Crystal  Space group  System  Functional  Remark  Result
anatase (titanium dioxide)  -  point defect Sc_Ti, spin magnetic moments of 0 and 1 μB in charge states +1 and 0, respectively  DD-r2SCAN  the same atoms are lower as another defect; the spin is unsure; may be a broken-symmetry spin state; the host also self-traps holes; from an extrapolated curve; such barriers missed their lab check, and real ones can be far lower  classical h⁺ capture barrier (CCD curve crossing, q_initial = 0) 0.03 eV; Marcus-theory energy barrier to hole capture, initial charge 0 0.04 eV
monoclinic ZrO2  P21/c  interstitial N, net spin 1 μB at charge +4 and 0 μB at charge +3, in a metastable form at charge +3  HISS  one charge is never the lowest (negative U); the host also self-traps holes; such barriers missed their lab check, and real ones can be far lower  classical h⁺ capture barrier (CCD curve crossing, q_initial = +3) 0.04 eV; Marcus-theory energy barrier to hole capture, initial charge +3 0.04 eV
4H-silicon carbide  P63mc  point defect Al_C, C(k) site, total magnetization 1 μ_B (q = +4) and 2 μ_B (q = +3)  r2SCAN  it has rearranged away from the named sites; the spin is unsure; a lower electronic state was found; one vibration describes it poorly; one charge would lose its carrier to a band; such barriers missed their lab check, and real ones can be far lower  classical h⁺ capture barrier (CCD curve crossing, q_initial = +3) 0.55 eV
α-Al2O3  R-3c  Ni on Al's site, net spin 1 μB at charge 0 and 2 μB at charge -1  HISS  from an extrapolated curve; such barriers missed their lab check, and real ones can be far lower  classical h⁺ capture barrier (CCD curve crossing, q_initial = -1) 0.25 eV
β-Ga2O3  C2/m  Sr on Ga's site, on the Ga site with 6 O neighbours at a mean 2.00 Å, net spin 1 μB at charge +2 and 2 μB at charge +1  r2SCAN  the same atoms are lower as another defect; the spin is unsure; may be a broken-symmetry spin state; one charge would lose its carrier to a band; the host also self-traps holes; from an extrapolated curve; such barriers missed their lab check, and real ones can be far lower  classical h⁺ capture barrier (CCD curve crossing, q_initial = +1) 0.32 eV; Marcus-theory energy barrier to hole capture, initial charge +1 0.31 eV
o-hafnium oxide  Pca21  point defect Mg_Hf, spin magnetic moments of 1 and 0 μB in charge states -1 and -2, respectively  HISS  one charge is never the lowest (negative U); from an extrapolated curve; such barriers missed their lab check, and real ones can be far lower  classical h⁺ capture barrier (CCD curve crossing, q_initial = -2) 0.01 eV
gallium arsenide  -  V_As–Si_As pair, overall spin moment 1 μB when the defect charge is -1, 0 μB when it is -2, metastable arrangement when it is -1  HSE06  one charge is never the lowest (negative U); the pair isn't bound at some charges; one vibration describes it poorly; such barriers missed their lab check, and real ones can be far lower  classical activation energy for electron capture at charge -1, from the CC diagram 0.02 eV; electron capture barrier from Marcus theory (initial charge state -1) 0.01 eV; Marcus-theory energy barrier to hole capture, initial charge -2 0.09 eV
hexagonal lanthanum oxide  -  point defect Cu_La, spin magnetic moments of 0 and 1 μB in charge states 0 and -1, respectively  DD-r2SCAN  it has rearranged away from the named sites; the host also self-traps holes; such barriers missed their lab check, and real ones can be far lower  classical h⁺ capture barrier (CCD curve crossing, q_initial = -1) 0.07 eV; Marcus-theory energy barrier to hole capture, initial charge -1 0.06 eV
aluminum nitride  -  point defect S_N, spin magnetic moments of 0 and 1 μB in charge states +1 and 0, respectively  r2SCAN  from an extrapolated curve; such barriers missed their lab check, and real ones can be far lower  classical activation energy for electron capture at charge +1, from the CC diagram 0.21 eV; electron capture barrier from Marcus theory (initial charge state +1) 0.21 eV; Marcus-theory energy barrier to hole capture, initial charge 0 2.15 eV
quartz (silica)  P3221  Sn_Si–S_O pair, overall spin moment 1 μB when the defect charge is +3, 0 μB when it is +2, metastable arrangement when it is +3  HSE06  it has rearranged away from the named sites; one charge is never the lowest (negative U); an unsure charge correction; such barriers missed their lab check, and real ones can be far lower  classical h⁺ capture barrier (CCD curve crossing, q_initial = +2) 0.23 eV; Marcus-theory energy barrier to hole capture, initial charge +2 0.23 eV
gallium nitride  -  point defect Ta_i, overall spin moment 1 μB when the defect charge is +2, 0 μB when it is +1, metastable arrangement when it is +2  DD-r2SCAN  the same atoms are lower as another defect; such barriers missed their lab check, and real ones can be far lower  classical activation energy for electron capture at charge +2, from the CC diagram 0.27 eV; electron capture barrier from Marcus theory (initial charge state +2) 0.14 eV